| Compound | Space group | Case | Functional | Result | experimental value |
|---|---|---|---|---|---|
| LiBe2(BO3)F2 | C2, monoclinic | - | DFT-r2SCAN | density 1.96 g/cm³; energy above competing phases 87 meV/atom; cohesive energy 5.81 eV/atom | - |
| PbAl2S4 | I422, tetragonal | non-spin-polarized | r²SCAN+rVV10 | density 4.04 g/cm³; cohesive energy 4.37 eV/atom | PbAl2S4 (tetragonal): density 4.08 g/cm³ (X-ray density) |
| ferropseudobrookite (FeTi2O5) | - | - | DFT-r2SCAN | density 4.20 g/cm³; energy above competing phases 17 meV/atom; cohesive energy 6.37 eV/atom | - |
| Ba2CuTeO6 | I4/mmm, tetragonal | - | r²SCAN+rVV10 | density 6.95 g/cm³; energy above competing phases -20 meV/atom; cohesive energy 4.90 eV/atom | - |